Computed values

Sr$_2$ZnAsBi (space group Cmc2$_1$, No. 36) by r2SCAN → computed bandgap energy 0.38 eV
sodium cobalt fluoride (NaCoF$_3$) (space group Pnma, No. 62) by HSE06 (remark: not the ground state) → computed bandgap energy 4.55 eV
Y$_6$P$_5$As (space group C2/m, No. 12) by HSEsol → computed bandgap energy 0.00 eV
Pt$_3$CuAl$_2$ intermetallic (space group P4/mmm, No. 123), (110) slab, 6.0 Å slab by r2SCAN+SOC → computed bandgap energy 0.00 eV
In3AlAs2Sb2 (space group P3m1) by HSE06 → computed bandgap energy 0.15 eV
YZr2N3 (space group P-3m1), (10-10) surface, 14.2 Å film by HSE06 → computed bandgap energy 0.00 eV
HfPt$_6$Al intermetallic (space group P4/mmm, No. 123) by HISS → computed bandgap energy 0.00 eV
beryllium zinc sulfide (BeZnS$_2$) (space group I$\bar{4}$2d, No. 122), (110) slab, 5.4 Å slab by r2SCAN → computed bandgap energy 3.06 eV
MgCdSSe(11$\bar{2}$0) surface (space group P3m1, No. 156), 4.2 Å slab by HSE06 → computed bandgap energy 3.70 eV
VSiO$_3$(001) surface (space group C2/c, No. 15), 5.0 Å slab by PBEsol+DMFT (remark: not the ground state) → computed bandgap energy 1.05 eV
Y$_4$Ag$_3$Zn intermetallic (space group P4/mmm, No. 123), (110) slab, 10.1 Å slab by r2SCAN+D3(BJ) → computed bandgap energy 0.00 eV
CaYPd$_4$Al$_2$ intermetallic (space group P$\bar{6}$m2, No. 187), (11$\bar{2}$0) slab, 8.6 Å slab by HSE06 → computed bandgap energy 0.00 eV
InLuO3 (space group Cmcm) by TM → computed bandgap energy 2.59 eV
Mg$_5$Zn intermetallic (space group P4/mmm, No. 123), (110) slab, 6.7 Å slab by rev-vdW-DF2 → computed bandgap energy 0.00 eV
Sc$_3$NiZn$_2$ intermetallic (space group P4/mmm, No. 123), (110) slab, 6.8 Å slab by r2SCAN → computed bandgap energy 0.00 eV
FePd$_6$Au$_5$ intermetallic (space group Cmmm, No. 65), (010) slab, 11.9 Å slab by HSE06 → computed bandgap energy 0.00 eV